Calculated properties

diamond cubic Si (space group Fd-3m), Pt on a lattice site adjacent to Li at an interstitial site (Pt_{Si}–Li_{i}), charge -1, spin 1, about Cs symmetry, nucleus: Si with 4 Si at 2.35 to 2.37 Å, 3.72 Å from the atom with the most spin, mean of 2 alike by HSE (remark: the ground state is unsure; sensitive to the k-mesh; rough, as it's sensitive to the k-mesh; the isotropic part lacks core polarization) -> A_iso(²⁹Si) -17.3 MHz, axial spin-dipolar term b of the ²⁹Si A-tensor (A∥ = a_iso + 2b) -1.76 MHz
4H-SiC (space group P63mc), vanadium (V, which isn't a vacancy) on Si's site next to interstitial H, 4H polytype, charge 0, spin 1, on the quasi-cubic site of Si, about Cs symmetry, nucleus: Si with 4 C at 1.85 to 1.93 Å, 2.76 Å from the atom with the most spin by PBEsol on HSE06 geometries (remark: the isotropic part lacks core polarization) -> A_iso(²⁹Si) -23.5 MHz, axial spin-dipolar term b of the ²⁹Si A-tensor (A∥ = a_iso + 2b) -0.82 MHz
alpha-quartz O2Si (space group P3_221), Si-site Hf adjacent to Si-site Sn (HfSi–SnSi), charge +1, spin 1/2, about C1 symmetry, nucleus: Si with 4 O at 1.59 to 1.63 Å, 3.71 Å from the atom with the most spin, mean of 2 alike by PBEsol on HSE06 geometries (remark: the isotropic part lacks core polarization) -> A_iso(²⁹Si) 3.36 MHz, axial spin-dipolar term b of the ²⁹Si A-tensor (A∥ = a_iso + 2b) -0.41 MHz
zinc-blende GeSi, Si-site Ta (TaSi), an ordered alloy, charge 0, spin 1/2, about D2d symmetry, nucleus: Si with 4 Ge at 2.39 to 2.41 Å, 3.97 Å from the atom with the most spin, mean of 8 alike by HSE (remark: the isotropic part lacks core polarization) -> A_iso(²⁹Si) -31.9 MHz, axial spin-dipolar term b of the ²⁹Si A-tensor (A∥ = a_iso + 2b) -1.24 MHz